compound; case; theory; remark; energy change on adsorption of the intact molecule (negative if bound) [eV]
clean Ru(0001); "MoCl5 adsorbed on a full inhibitor layer of bis(dimethylamino)dimethylsilane (bound by SiMe2(NMe2)2 → SiC6H17N2* + ½ H2; 1.9 per nm²), surface cell area 1.57 nm²"; r2SCAN+rVV10; "not checked against measurements; the adsorbed precursor is ionized, so this holds only at about one per cell"; -2.35
amorphous TiO2 surface bearing 4.1 OH groups per nm²; "tricarbonyl(trimethylenemethane)ruthenium adsorbed on a full inhibitor layer of acetic acid (bound by AcOH + OH* → C2H3O2* + H2O; 4.1 per nm²), surface cell area 1.46 nm²"; HSE06-D3(BJ)//r2SCAN+rVV10; "not checked against measurements; one patch of a glass that a learned potential made"; -0.90
clean W(110); "HfCl4 adsorbed on a full inhibitor layer of HCOOH (bound by HCOOH → CHO2* + ½ H2; 7.4 per nm²), surface cell area 1.48 nm²"; r2SCAN+rVV10; not checked against measurements; -1.64
methylated amorphous SiO2 (a model of SiOCH), with 2.8 Si-CH3 and 1.4 OH per nm²; (cyclopentadienyl)trimethoxohafnium adsorbed, 1.45 nm² cell; r2SCAN+rVV10; "not checked against measurements; one patch of a glass that a learned potential made; the slab may have a lower form"; -1.13
a-Si3N4 (4.3 NH2/nm², 4.3 NH/nm²) after the reaction N-H* + MoCl5 → N-MoCl4* + HCl; H2 adsorbed, surface cell area 1.16 nm²; r2SCAN+rVV10; "not checked against measurements; one patch of a glass that a learned potential made; the precursor's own reaction is doubtful; the slab has a lower form"; -0.08
amorphous Al2O3 bearing 7.2 fluorine atoms per square nanometer; "MoO2Cl2 adsorbed on a full inhibitor layer of aniline (bound by aniline → aniline*; 0.9 per nm²), surface cell area 1.11 nm²"; optB88-vdW//r2SCAN+rVV10; "not checked against measurements; includes a rearrangement of the surface; one patch of a glass that a learned potential made; the slab has a lower form"; -0.98
clean Cu(111); "methoxo(methyl)bis(methylcyclopentadienyl)hafnium adsorbed on a full inhibitor layer of acetic acid (bound by AcOH → C2H3O2* + ½ H2; 6.7 per nm²), less one molecule per cell,, surface cell area 1.48 nm²"; rev-vdW-DF2//r2SCAN+rVV10; "not checked against measurements; the inhibitors move aside, over an unknown barrier"; -0.58
native oxide of tungsten, modeled as amorphous WO3 with 4.1 OH per nm²; "HfCl4 adsorbed on a full inhibitor layer of acetic acid (bound by AcOH + OH* → C2H3O2* + H2O; 3.4 per nm²), less one molecule per cell,, surface cell area 1.46 nm²"; HSE06-D3(BJ)//r2SCAN+rVV10; "not checked against measurements; a structure isn't fully relaxed; one patch of a glass that a learned potential made"; -1.51
bare TiN(100) surface; "tricarbonyl(trimethylenemethane)ruthenium adsorbed on a full inhibitor layer of butanal (bound by butanal → C4H7O* + ½ H2; 5.6 per nm²), less one molecule per cell,, surface cell area 1.78 nm²"; rev-vdW-DF2//r2SCAN+rVV10; not checked against measurements; -0.32
bare Mo(110); "MoCl5 adsorbed on a full inhibitor layer of 3-hexyne (bound by hexyne → C6H9* + ½ H2; 3.3 per nm²), 1.54 nm² cell"; optB88-vdW//r2SCAN+rVV10; "not checked against measurements; the adsorbed precursor is ionized, so this holds only at about one per cell"; -1.53
native cobalt oxide, modelled as wurtzite CoO(0001) with 5.7 bridging OH/nm²; tetraisopropoxohafnium adsorbed, surface cell area 1.40 nm²; HSE06-D3(BJ)//r2SCAN+rVV10; "not checked against measurements; includes a rearrangement of the surface"; -2.81
amorphous HfO2 surface bearing 6.7 OH groups per nm²; "HfI4 adsorbed on a full inhibitor layer of bis(dimethylamino)dimethylsilane (bound by SiMe2(NMe2)2 + H* → SiC4H12N* + C2H7N; 1.7 per nm²), less one molecule per cell,, surface cell area 1.19 nm²"; rev-vdW-DF2//r2SCAN+rVV10; "not checked against measurements; one patch of a glass that a learned potential made"; -1.06
clean Co(0001); "HfCl4 adsorbed on a full inhibitor layer of acetic acid (bound by AcOH → C2H3O2* + ½ H2; 6.8 per nm²), surface cell area 1.47 nm²"; optB88-vdW//r2SCAN+rVV10; not checked against measurements; -0.45
wurtzite ZnO(0001) surface hydroxylated with 5.6 OH/nm² at bridging sites; MoO2Cl2 adsorbed, surface cell area 1.08 nm²; optB88-vdW//r2SCAN+rVV10; "not checked against measurements; includes a rearrangement of the surface; the polar slab has an unscreened field"; -3.34
Cl-passivated Si(100)-2×1 with each dimer atom bonded to one Cl; tricarbonyl(2,3-dimethylbutadiene)ruthenium adsorbed, surface cell area 1.18 nm²; r2SCAN+rVV10; not checked against measurements; -0.53
amorphous Ta2O5 surface bearing 4.7 OH groups per nm²; "H2 adsorbed on a full inhibitor layer of acetic acid (bound by AcOH + OH* → C2H3O2* + H2O; 3.9 per nm²), surface cell area 1.27 nm²"; rev-vdW-DF2//r2SCAN+rVV10; "r2SCAN+rVV10 missed its lab check on layers' densities and losses; one patch of a glass that a learned potential made; the reference surface relaxed to a lower form; the slab has a lower form"; -0.09